Simulation summary

ScAlTe3 in R-3 / WC / atomic volume: 28 Å^3/atom
Pb2SeTe(100) surface in I4_1/amd, #141, t_film = 15.7 Å / DFT (LDA) (remark: doubtful: it includes the strain energy of another functional's geometry) / E_surf: 0.3 J/m2
InGeTe3 in P-31m, #162 / rev-vdW-DF2 / G_VRH: 13.86 GPa / E_VRH: 35.19 GPa / C11: 67.86 GPa / C12: 23.15 GPa / C13: 11.65 GPa / C33: 27.45 GPa
Y2Sc2CSb2 in I4/mmm, #139 / r2SCAN+rVV10+SOC / calculated band-gap energy: 0.0 eV
EuRu2As2, (101) film, around 8 angstroms thick, outermost arsenic swapped out for silicon / DFT-HSE06 / mean density of states in a window of roughly ±0.2 eV centred on EF: 0.277 states/eV per atom / spin polarisation of the electronic states near the Fermi level: 6.29 % / largest single-site spin moment (m_max): 6.958 Bohr magnetons
RhPdAs(10-10) surface in P-62m, #189, t_film = 22.3 Å / MACE-MPA-0 (machine-learned potential) / E_surf: 1.2 J/m2
Ti3V2Mo in Cmmm / r2SCAN+SOC (remark: not the ground state; doubtful: it includes the strain energy of another functional's geometry) / mixing enthalpy with respect to Cmmm V5Mo and Cmmm Ti5Mo: 98.69 meV/atom
Tl2PtCl6 in Fm-3m, Fe substituting for Pt, 1 in 4 / r2SCAN+rVV10 / total magnetic moment per cell: 4 Bohr magnetons / largest single-site spin moment (m_max): 3.533 Bohr magnetons
niobium disulfide in P-6m2, #187, sheet, 4L / rVV10 / work function φ: 6.2 eV
InGaAl2N4 in P3m1, #156, neutral indium vacancy (site 2 of 2), supercell of 48 atoms / DFT (LDA) (remark: doubtful: the moment doesn't fit the electron count, so bands are partly filled on this k-mesh) / calculated largest spacing between adjacent energy levels near the Fermi level: 0.465 eV / calculated energy gap between occupied and unoccupied states: 0.000 eV
Mo6CoAg in Pm-3, #200 / HSE12s / mean density of states in a window of roughly ±0.4 eV centred on EF: 0.533 states/eV per atom / spin polarisation of the electronic states near the Fermi level: 3.58 % / largest single-site spin moment (m_max): 2.599 Bohr magnetons
Hf2CrSi2 in P4/mbm, #127, copper-on-chromium substitution, 1 out of 6 / DFT-r2SCAN / ΔE_sub: -0.2 eV
HfZrSiGeO8 in I-4m2, #119 / DFT-HSE06 / compression modulus: 227 GPa
TaW3B4 in Cm, #8 / DFT-r2SCAN / mean bond length at the W site for 7-fold coordination: 2.370 Å / mean bond length at the Ta site for 7-fold coordination: 2.383 Å
YSc2N3 in P-3m1, #164, hafnium-on-scandium substitution, 1 out of 8 / DFT-r2SCAN / mean density of states in a window of roughly ±0.4 eV centred on EF: 0.089 states/eV per atom
Sr2Pd2Ag(100) surface in P4/mbm, #127, t_film = 14.8 Å / DFT-r2SCAN / work function φ: 2.3 eV
TaIr5(010) surface in Cmmm, #65, t_film = 11.6 Å / HSE03 / calculated band-gap energy: 0.0 eV
TaVB3(001) surface in Cmcm, #63, t_film = 9.1 Å / DFT-PBEsol / mean density of states in a window of roughly ±0.2 eV centred on EF: 0.315 states/eV per atom
Lu4Te3S3O in C2, #5 / DFT (LDA) (remark: doubtful: it includes the strain energy of another functional's geometry) / formation energy: -1.9 eV/atom
NaLiBe2As2 in P-3m1, neutral As-on-Be antisite, 54-atom cell, from the pure elements / DFT-HSE06 (remark: doubtful: it includes the strain energy of another functional's geometry) / E_form: 2.8 eV
HfZrGa2(001) surface in I-4m2, #119, t_film = 10.1 Å / MGGAC / mean density of states in a window of roughly ±0.2 eV centred on EF: 0.379 states/eV per atom
WPd3 in Pmmn, (100) surface, 9.0 Å film / DFT-r2SCAN / average distance from each atom to its closest neighbor: 2.641 Å / extent of the slab's atomic coordinates along the surface normal: 6.850 Å / minimum atomic pair distance r_min: 2.565 Å
Hf6In5Sb(010) surface in Cmmm, #65, t_film = 19.8 Å / DFT-PBEsol / work function φ: 3.9 eV
lanthanum yttrium oxide in R-3, #148 / MACE-MPA-0 (machine-learned potential) / G_VRH: 47.30 GPa / E_VRH: 125.0 GPa / C11: 213.2 GPa / C12: 111.2 GPa / C13: 75.78 GPa / C33: 138.0 GPa